At the r2SCAN level, Al$_{3}$Ir$_{4}$Fe (P4/mmm) shows a unit-cell parameter a of 4.245 Å, a lattice parameter c of 5.979 Å, a density of 13.96 g/cc and a nearest-neighbor distance averaged over all atoms of 2.594 Å.
At the HSE06 level, Au$_{4}$Ti (I4/m) ((001) biaxial strain, ε = +1%) shows a calculated bandgap of 0.00 eV.